First-principles data

HSE06 hybrid DFT gives gadolinium silver iron oxide (GdAg<sub>2</sub>FeO<sub>4</sub>) (space group P-3m1, trigonal) a maximum magnitude of the atomic-sphere moment μ(Gd) of 6.84 Bohr magnetons and a maximum magnitude of the atomic-sphere moment μ(Fe) of 4.11 Bohr magnetons.

HSE06 hybrid DFT predicts that Ca(VO)2(PO4)2·4H2O (space group P1) has a maximum magnitude of the atomic-sphere moment μ(V) of 0.72 Bohr magnetons and a maximum magnitude of the atomic-sphere moment μ(O) of 0.11 Bohr magnetons.

HSE06 hybrid DFT predicts that Mo<sub>4</sub>O<sub>4</sub>(PO<sub>4</sub>)<sub>5</sub> (space group Cc, monoclinic) has a maximum magnitude of the atomic-sphere moment μ(Mo) of 0.41 Bohr magnetons.

HSE06 hybrid DFT predicts that Ba<sub>4</sub>Y<sub>2</sub>Cu<sub>5</sub>FeO<sub>14</sub> (space group Cmmm, orthorhombic) has a maximum magnitude of the atomic-sphere moment μ(Fe) of 2.58 Bohr magnetons and a maximum magnitude of the atomic-sphere moment μ(Cu) of 0.68 Bohr magnetons.

HSE06 hybrid DFT gives NiV<sub>5</sub>(PO<sub>4</sub>)<sub>6</sub> (space group P1, triclinic) a maximum magnitude of the atomic-sphere moment μ(V) of 2.15 Bohr magnetons and a maximum magnitude of the atomic-sphere moment μ(Ni) of 1.74 Bohr magnetons.

HSE06 hybrid DFT predicts that NiCoSnF6 (space group P312) has a maximum magnitude of the atomic-sphere moment μ(Co) of 2.66 Bohr magnetons and a maximum magnitude of the atomic-sphere moment μ(Ni) of 1.76 Bohr magnetons.

HSE06 hybrid DFT predicts that KMg2FeAlSi3O12 (space group P1) has a maximum magnitude of the atomic-sphere moment μ(Fe) of 3.21 Bohr magnetons and a maximum magnitude of the atomic-sphere moment μ(O) of 0.11 Bohr magnetons.

HSE06 hybrid DFT predicts that magnesium manganese hafnium oxide (Mg<sub>2</sub>MnHfO<sub>6</sub>) (space group R3, rhombohedral) has a maximum magnitude of the atomic-sphere moment μ(Mn) of 2.66 Bohr magnetons.